Computed values

formula  symmetry  system  functional  remark  result
Ni7Nb  No. 187  -  mBEEF  -  electronic DOS in a window of about ±0.2 eV centered on the Fermi energy 1.337 states/eV per atom
VW2Se4Te2  No. 156  -  GGA-PBEsol  -  electronic DOS in a window of about ±0.2 eV centered on the Fermi energy 0.206 states/eV per atom; spin polarization near EF -29.59 %; maximum spin magnetic moment on a single atom 1.080 Bohr magnetons
Zr3Si  Pmmn  -  GGA-PBEsol  -  electronic DOS in a window of about ±0.2 eV centered on the Fermi energy 0.712 states/eV per atom
In4AlN4Sb  R3m  +1% biaxial strain in the (0001) plane  GGA-PBEsol  -  electronic DOS in a window of about ±0.2 eV centered on the Fermi energy 0.144 states/eV per atom; strain energy 2.029 meV atom⁻¹; average in-plane stress (tensile positive) 2.105 GPa
SnV  No. 198  -  r²SCAN  -  electronic DOS in a window of about ±0.2 eV centered on the Fermi energy 0.646 states/eV per atom; Voigt–Reuss–Hill shear modulus 23.23 GPa; Young's modulus (Voigt–Reuss–Hill average) 65.83 GPa; elastic constant C11 195.3 GPa; elastic constant C12 100.9 GPa; elastic constant C44 13.83 GPa
ZrTe  No. 225  -  r²SCAN  -  electronic DOS in a window of about ±0.2 eV centered on the Fermi energy 1.016 states/eV per atom; average vF 5.923 10⁵ m/s; Voigt–Reuss–Hill shear modulus 29.02 GPa; Young's modulus (Voigt–Reuss–Hill average) 78.70 GPa; relative total energy (P-6m2 phase taken as zero) 429.7 meV atom⁻¹; Poisson's ratio νH in the Hill approximation 0.356
Rh8V  No. 139  -  r2SCAN-L  -  electronic DOS in a window of about ±0.2 eV centered on the Fermi energy 1.091 states/eV per atom
ZnPd2Co  No. 99  biaxially strained by +1.5% in the (001) plane, cell otherwise fixed  HSE  -  electronic DOS in a window of about ±0.2 eV centered on the Fermi energy 0.420 states/eV per atom; spin polarization near EF -43.86 %; maximum spin magnetic moment on a single atom 2.290 Bohr magnetons
FeCo2PtNi4  Pmmm  -  r2SCAN+rVV10  -  electronic DOS in a window of about ±0.2 eV centered on the Fermi energy 0.712 states/eV per atom; spin polarization near EF -56.73 %; maximum spin magnetic moment on a single atom 3.052 Bohr magnetons
In3Rh4Sc  No. 47  uniaxial strain ∥ [010]: -1.5%  r²SCAN  -  electronic DOS in a window of about ±0.2 eV centered on the Fermi energy 0.265 states/eV per atom; strain energy 1.959 meV atom⁻¹; σ_uniaxial (tensile > 0) -2.200 GPa
Ir4Ni3Ag  P-4m2  on the lattice of Co4Ni3Ag  r²SCAN  -  electronic DOS in a window of about ±0.2 eV centered on the Fermi energy 0.894 states/eV per atom
Ag4YBa  No. 216  -  GGA-PBEsol  -  electronic DOS in a window of about ±0.2 eV centered on the Fermi energy 0.793 states/eV per atom
Al4Ni  No. 87  -  HSE  -  electronic DOS in a window of about ±0.2 eV centered on the Fermi energy 0.330 states/eV per atom
Pd4In3  I4/mmm  -  r2SCAN+rVV10  -  electronic DOS in a window of about ±0.2 eV centered on the Fermi energy 0.391 states/eV per atom
CoNiAl2  Pmma  on the lattice of RhNiAl2  GGA-PBEsol  -  electronic DOS in a window of about ±0.2 eV centered on the Fermi energy 0.644 states/eV per atom
LiMnBi  P4/nmm  -  r²SCAN  not the ground state  electronic DOS in a window of about ±0.2 eV centered on the Fermi energy 0.270 states/eV per atom; spin polarization near EF -63.30 %; Voigt–Reuss–Hill shear modulus 19.90 GPa; Young's modulus (Voigt–Reuss–Hill average) 49.58 GPa; elastic constant C11 66.24 GPa; elastic constant C12 14.27 GPa
MAX-phase AlTi2N  -  -  MS2  -  electronic DOS in a window of about ±0.2 eV centered on the Fermi energy 0.436 states/eV per atom
β-ZrSi  Cmcm  +0.75% uniaxial strain along [100]  LDA  -  electronic DOS in a window of about ±0.2 eV centered on the Fermi energy 0.261 states/eV per atom; average vF 4.940 10⁵ m/s; strain energy 0.469 meV atom⁻¹; σ_uniaxial (tensile > 0) 1.296 GPa
Nb2C  P-3m1  -  HSE  -  electronic DOS in a window of about ±0.2 eV centered on the Fermi energy 0.231 states/eV per atom; average vF 3.886 10⁵ m/s
TaSnTiSe6  No. 156  -  BEEF-vdW  -  electronic DOS in a window of about ±0.2 eV centered on the Fermi energy 0.382 states/eV per atom
Mo4Ti  No. 87  -  GGA-PBEsol  -  electronic DOS in a window of about ±0.2 eV centered on the Fermi energy 0.608 states/eV per atom
Mn3PdPt2  No. 156  -  WC  not the ground state  electronic DOS in a window of about ±0.2 eV centered on the Fermi energy 1.077 states/eV per atom; spin polarization near EF -19.99 %; maximum spin magnetic moment on a single atom 3.828 Bohr magnetons
SnW2Se4Te2  No. 156  -  mBEEF  -  electronic DOS in a window of about ±0.2 eV centered on the Fermi energy 0.240 states/eV per atom
Al8Hf  No. 139  -  MS0  -  electronic DOS in a window of about ±0.2 eV centered on the Fermi energy 0.434 states/eV per atom